TcPdO$_{4}$ (No. 14) / r²SCAN / lattice constant a: 5.565 Å / length of lattice vector b: 4.545 Å / length of lattice vector c: 5.604 Å / density ρ: 6.811 g/cm3 / ⟨d$_{NN}$⟩: 1.919 Å / conventional unit cell angle β: 112.6 °
Au$_{9}$CuAg$_{2}$ (No. 65) / PBEsol / E$_{form}$: -0.02 eV per atom
PbGeSeO$_{6}$ (No. 149) / HSE06 / computed VBM–CBM gap: 3.37 eV
cubic TlCaF$_{3}$ / PBEsol (remark: doubtful: two programs disagree under PBEsol) / cell volume per atom: 17.4 Å³ per atom
MnCo$_{5}$Sb (No. 123) / r²SCAN (remark: doubtful: it relaxed to a cell whose proportions differ from the given one's by over 8%) / E$_{form}$: 0.17 eV per atom
Zn$_{5}$Al$_{2}$ (No. 15) / r²SCAN / density ρ: 5.998 g/cm3 / ⟨d$_{NN}$⟩: 2.674 Å / lattice constant a: 12.14 Å / length of lattice vector b: 4.690 Å / length of lattice vector c: 7.412 Å / conventional unit cell angle β: 91.74 °
MgTiBr$_{6}$ (No. 148) / HISS (remark: doubtful) / m$_{e}$*: 2.45 m₀
Co$_{4}$Ga$_{3}$Pb (No. 166) / AM05 / density of states within about 0.2 eV of the Fermi energy: 0.689 states/eV per atom
nitrosyl bromide (NOBr) (No. 62) / r²SCAN+D3(BJ) / compression modulus: 12 GPa
HfZr$_{2}$TiTe$_{8}$ (No. 10), at 4 GPa / r²SCAN+D3(BJ) / lattice constant a: 6.623 Å / length of lattice vector b: 3.822 Å / length of lattice vector c: 12.73 Å / density ρ: 7.365 g/cm3 / ⟨d$_{NN}$⟩: 2.813 Å / shortest center-to-vertex distance in the Hf coordination polyhedron: 2.822 Å
Mn6SSeTe4 (P3m1) / MACE-MPA-0 (machine-learned potential) (remark: without LO-TO splitting) / highest optical phonon frequency at Γ: 274 cm-1
Ta2VMo5 (I4/mmm) / PET-MAD-S 1.6 (machine-learned potential) / E$_{form}$: -0.14 eV per atom
Pb$_{3}$MgS$_{4}$ (No. 25) / PBEsol / E$_{form}$: -0.71 eV per atom
BAl$_{3}$As$_{2}$P$_{2}$ (No. 6) / r²SCAN / E$_{form}$: -0.43 eV per atom
VCrPt6 (P4/mmm) / r²SCAN / cell volume per atom: 14.8 Å³ per atom
Nb$_{2}$MnFeIr$_{2}$Al$_{2}$ (No. 115), -0.75% biaxial strain in the (001) plane / PBEsol / density of states within about 0.2 eV of the Fermi energy: 0.279 states/eV per atom / electron spin polarization in an energy window around E$_{F}$: 66.05 % / maximum local spin moment: 1.202 Bohr magnetons / E(ε) − E(0): 1.768 meV per atom / ⟨σ$_{∥}$⟩ (tension positive): -2.468 GPa
Hf$_{2}$Zr$_{2}$S$_{5}$Se$_{3}$ (No. 6), +4.5% shear strain between [100] and [010] / rev-vdW-DF2 / computed direct band gap: 0.382 eV
CoPb (No. 12) / r²SCAN / density of states within about 0.2 eV of the Fermi energy: 0.722 states/eV per atom
Ti$_{12}$CO$_{3}$N$_{2}$ (No. 35), at 7.5 GPa / r²SCAN / lattice constant a: 6.916 Å / length of lattice vector b: 6.924 Å / length of lattice vector c: 8.976 Å / density ρ: 5.118 g/cm3 / ⟨d$_{NN}$⟩: 2.036 Å / shortest center-to-vertex distance in the Ti coordination polyhedron: 2.014 Å
Ti$_{4}$Mg$_{3}$ (No. 139) / EAM (force field) / VRH shear modulus G: 27.05 GPa / Young's modulus (Voigt–Reuss–Hill average): 72.73 GPa / elastic stiffness c11: 137.3 GPa / elastic stiffness c12: 34.63 GPa / elastic stiffness c13: 63.56 GPa / elastic stiffness c33: 102.8 GPa
PdNiAuIn (No. 47) / PBEsol / lattice constant a: 3.769 Å / length of lattice vector b: 3.993 Å / length of lattice vector c: 4.072 Å / density ρ: 12.92 g/cm3 / ⟨d$_{NN}$⟩: 2.746 Å
Eu6FeCoC8 (P-1) / PET-OMat-S (machine-learned potential) (remark: without LO-TO splitting) / highest optical phonon frequency at Γ: 1540 cm-1
CuSnBi (No. 166), at 6 GPa / HLE17 (remark: doubtful) / density of states within about 0.2 eV of the Fermi energy: 0.363 states/eV per atom
HfTi2Ni4Sb4 (Ama2) / PET-OMat-S (machine-learned potential) / cell volume per atom: 19.1 Å³ per atom
Zn$_{2}$InSb$_{2}$ (No. 139), -1.2% biaxial strain in the (110) plane / HSE12s / computed VBM–CBM gap: 0.00 eV
MoPO5 (C2/c) / r²SCAN / maximum local spin moment: 0.946 Bohr magnetons
CrGeAl2 (I4/mmm) / r²SCAN-L / total magnetic moment per atom: 0.00 μB per atom
Ge$_{2}$Sn$_{2}$S$_{3}$Te (No. 8) / GAM (remark: doubtful: it includes the strain energy of another functional's geometry) / E$_{form}$: -0.06 eV per atom
Cd$_{6}$SSe$_{4}$Te (No. 156) / MACE-MPA-0 (machine-learned potential) / cell volume per atom: 30.7 Å³ per atom
WAs (No. 63) / HSE06 / cell volume per atom: 15.6 Å³ per atom
MoCr4Ga (F-43m) / LDA / cell volume per atom: 12.1 Å³ per atom
Hf$_{3}$PdCoCuAl$_{3}$ (No. 174) / LAK / density of states within about 0.2 eV of the Fermi energy: 0.327 states/eV per atom